Simulation summary

cubic PbPtDy [F-43m] (at the lattice parameters of DyAuPb) was studied in LDA, where its total magnetic moment per atom equals 1.7 μ_B/atom.

Within rev-vdW-DF2, Hf2SnS4Se2 [P-3m1] is found to have a CBM effective mass of 0.49 m₀.

Within PBEsol, Fe6InSb [P4/mmm] (+1.2% biaxial strain in the (001) plane) is found to have an ε_zz (z normal to the (001) plane) of -1.654 %.

Within PBEsol, Cu3Au-type InNi3 is found to have a total magnetic moment per atom of 0.2 μ_B/atom.

Within r2SCAN, monoclinic MgSiO3 (magnesium metasilicate) [P2_1/c] (+1% (100) biaxial strain) is found to have a CBM effective mass of 0.44 m₀.

triclinic C11H6ClO3P [P-1] (under an applied pressure of 3 GPa) was studied in PBEsol+D3, where its computed minimum direct band gap equals 2.343 eV.

Within MACE-MPA-0 (machine-learned potential), Cd3PbS2Te2 [R3m] is found to have a volume of 33 Å^3/atom.

Within HSE06, Zr5NbC5 [C2/m] (+1.5% uniaxial strain along [001], other dimensions held) is found to have a density of states N(E) averaged over approximately E_F ± 0.4 eV of 0.259 states/eV per atom, a strain energy of 4.013 meV/atom and a uniaxial normal stress (compression negative) of 6.186 GPa.